DFT results

At the r2SCAN level, the (0 1 0) face of cesium thallium chloride (Cs₂Tl₃Cl₅) (C2/m, monoclinic) (6.8 Å thick film) shows a surface energy of 0.2 J/m².

At the PBEsol level, the (101) surface of Zr5Fe4Co (P4/mmm) (9.2 Å film) shows a surface energy of 2.6 J/m².

At the r2SCAN level, the (112̄0) face of LaTlSSe (R3m, rhombohedral) (8.6 Å thick film) shows a surface energy of 0.6 J/m².

At the r2SCAN level, the (1 1 0) face of Ti-W-Co compound Ti₃WCo₂ (P4/mmm, tetragonal) (8.6 Å thick film) shows a surface energy of 2.4 J/m².

At the PBEsol level, the (112̄0) face of indium aluminum arsenide (In₃AlAs₄) (P3m1, trigonal) (6.3 Å thick film) shows a surface energy of 0.6 J/m².

At the MACE-MPA-0 (machine-learned potential) level, the (1 0 0) face of Sr-Zn-In-Ga compound SrZn₂InGa (Imm2, orthorhombic) (8.7 Å thick film) shows a surface energy of 0.7 J/m².

According to AM05, the (1 1 0) face of CuBiSF₂ (Cmcm, orthorhombic) (3.7 Å thick film) (remark: doubtful: it includes the strain energy of another functional's geometry) has a surface energy of 0.2 J/m².

At the PBEsol level, the (101̄1) face of scandium iridium silicide (Sc₄Ir₂Si) (R3̄m, rhombohedral) (15.4 Å thick film) shows a surface energy of 1.7 J/m².

According to HSE06, the (1 0 0) face of beryllium cadmium tin arsenide (BeCdSn₂As₄) (I4̄, tetragonal) (5.8 Å thick film) has a surface energy of 0.7 J/m².

At the PBEsol level, the (1 1 0) face of BaGeAs₂ (I4̄2d, tetragonal) (15.8 Å thick film) shows a surface energy of 0.5 J/m².

According to PBEsol, the (112̄0) face of ruthenium iridium silicide (RuIr₂Si₂) (P3̄m1, trigonal) (11.9 Å thick film) has a surface energy of 2.4 J/m².

At the r2SCAN level, the (1 1 0) face of Ta-Fe-Al compound TaFe₄Al₃ (P4/mmm, tetragonal) (4.1 Å thick film) shows a surface energy of 1.7 J/m².

At the PET-OMat-S (machine-learned potential) level, the (1 0 1) face of niobium vanadium silicide (Nb₂VSi₂) (P4/mbm, tetragonal) (12.4 Å thick film) shows a surface energy of 2.3 J/m².

According to PBEsol, the (0 1 0) face of ruthenium bismuth arsenide (RuBiAs) (P2₁/c, monoclinic) (12.9 Å thick film) has a surface energy of 1.0 J/m².

At the r2SCAN+SOC level, the (112̄0) face of Sr-Au compound SrAu₃ (R3̄m, rhombohedral) (7.0 Å thick film) (remark: doubtful: it includes the strain energy of another functional's geometry) shows a surface energy of 0.8 J/m².

At the MACE-MPA-0 (machine-learned potential) level, the (110) surface of Cd2ZnSe3 (Cmc21) (12.3 Å film) shows a surface energy of 0.2 J/m².